Formula  Space group  System  Method  Result
Ba₃Rh₂BiO₉  P3̄m1  -  mTASK  highest spin magnetic moment among all atomic sites 0.966 μ_B
MgPd5Bi  P4/mmm  neutral Mg vacancy, 28-atom cell  PBEsol  D(E) averaged from about 0.4 eV below to about 0.4 eV above EF 0.632 states/eV per atom
Ti₄Fe₃Pd  P4/mmm  -  PBEsol  D(E) averaged from about 0.4 eV below to about 0.4 eV above EF 0.900 states/eV per atom; DOS spin polarization near EF 14.27 %; highest spin magnetic moment among all atomic sites 0.459 μ_B
ZrMoO4  Cmmm  (100) surface, 10.0 Å film  HSE06  magnetic moment per atom 0.33 μB per atom